DFT results

We ran HSEsol on rhombohedral Tl<sub>4</sub>C<sub>2</sub>TeS (No. 160) and found that its calculated VBM–CBM gap is 0.00 eV.
When SiSe2 (Ibam) is calculated with HSE06@PBE, the calculated VBM–CBM gap is 2.36 eV. When SiSe2 (phase not stated) is measured, the band gap is 2.4 eV.
We ran PBEsol+D3(BJ) on a (11-20)-oriented rhombohedral zinc silicon nitride surface (No. 160) (4.6 Å thick film) and found that its calculated VBM–CBM gap is 1.00 eV.
When a (0001) surface slab of Ag<sub>2</sub>Cu (~13 Å slab cut parallel to the {111} planes of the cubic parent structure) is calculated with GGA-PBEsol, the calculated VBM–CBM gap is 0.00 eV.